Computed values

When hexagonal Zr2Nb2C3As (space group P63/mmc, hexagonal) is calculated with DFT (r2SCAN), the shear modulus is 109 GPa and the Young's modulus (Y) is 279 GPa. When monoclinic GeSiSe3 (space group P21/c, monoclinic) is calculated with r2SCAN+D4, the shear modulus is 13 GPa and the Young's modulus (Y) is 32 GPa. We ran DFT (r2SCAN) on Sc2B3C3 (space group P63/mcm) and found that its shear modulus is 176 GPa and its Young's modulus (Y) is 414 GPa. When tetragonal Sc5SiS4 (space group I4/m, tetragonal) is calculated with DFT (r2SCAN), the shear modulus is 64 GPa and the Young's modulus (Y) is 157 GPa. We ran r2SCAN+D4 on trigonal Bi3Te2Se (space group P-3m1, trigonal) and found that its shear modulus is 17 GPa and its Young's modulus (Y) is 43 GPa. When TiSb2 (space group I4/mcm) is calculated with r2SCAN+rVV10, the shear modulus is 58 GPa and the Young's modulus (Y) is 145 GPa. When ZrRu3Al2 (space group Cmmm) is calculated with DFT (r2SCAN), the shear modulus is 98 GPa and the Young's modulus (Y) is 254 GPa. When cubic RuIrZn6 intermetallic (space group Fm-3m, cubic) is calculated with DFT (r2SCAN), the shear modulus is 49 GPa and the Young's modulus (Y) is 134 GPa. We ran DFT (r2SCAN) on tetragonal Ag2TiAl intermetallic (space group P4mm, tetragonal) and found that its shear modulus is 51 GPa and its Young's modulus (Y) is 133 GPa. When monoclinic Tb6ThSe8 (terbium thorium selenide) (space group C2/m, monoclinic) is calculated with DFT (r2SCAN), the shear modulus is 34 GPa and the Young's modulus (Y) is 89 GPa. When tetragonal ZrIr2Zn intermetallic (space group P4/mmm, tetragonal) is calculated with DFT (r2SCAN), the shear modulus is 84 GPa and the Young's modulus (Y) is 222 GPa. We ran DFT (r2SCAN) on trigonal Tm7P3S6 (space group P-31m, trigonal) and found that its shear modulus is 47 GPa and its Young's modulus (Y) is 114 GPa. We ran DFT (r2SCAN) on orthorhombic ScHf2IrGeSi (space group Cmcm, orthorhombic) and found that its shear modulus is 63 GPa and its Young's modulus (Y) is 165 GPa. When tetragonal MoNi12Zn3 intermetallic (space group P4/mmm, tetragonal) is calculated with DFT (r2SCAN), the shear modulus is 91 GPa and the Young's modulus (Y) is 239 GPa. We ran DFT (r2SCAN) on cubic NiCu7 intermetallic (space group Fm-3m, cubic) and found that its shear modulus is 63 GPa and its Young's modulus (Y) is 168 GPa. We ran DFT (r2SCAN) on monoclinic Y2Hf7N10 (yttrium hafnium nitride) (space group C2/m, monoclinic) and found that its shear modulus is 117 GPa and its Young's modulus (Y) is 291 GPa. We ran DFT (r2SCAN) on Cu27Pb2Sn24Sb4 (space group C2/m) and found that its shear modulus is 32 GPa and its Young's modulus (Y) is 84 GPa. We ran DFT-PBEsol on Ba4IrPb12 (space group Im-3m) and found that its shear modulus is 21 GPa and its Young's modulus (Y) is 53 GPa. When monoclinic Ti10O19 (titanium oxide) (space group C2/m, monoclinic) is calculated with DFT (r2SCAN), the shear modulus is 65 GPa and the Young's modulus (Y) is 175 GPa. When trigonal Hf5TlPbB8 (hafnium thallium lead boride) (space group P3m1, trigonal) is calculated with DFT (r2SCAN), the shear modulus is 111 GPa and the Young's modulus (Y) is 262 GPa. We ran r2SCAN+rVV10 on trigonal Cs3In2B4N4 (space group P3m1, trigonal) and found that its shear modulus is 19 GPa and its Young's modulus (Y) is 46 GPa. When monoclinic Pb2(PO4)I (space group P21/c, monoclinic) is calculated with DFT (r2SCAN), the shear modulus is 15 GPa and the Young's modulus (Y) is 39 GPa. We ran DFT-PBEsol on cubic LaAg2In intermetallic (space group Fm-3m, cubic) and found that its shear modulus is 23 GPa and its Young's modulus (Y) is 63 GPa. When hexagonal CsSc4As2Te3 (space group P-6m2, hexagonal) is calculated with r2SCAN+rVV10, the shear modulus is 36 GPa and the Young's modulus (Y) is 89 GPa.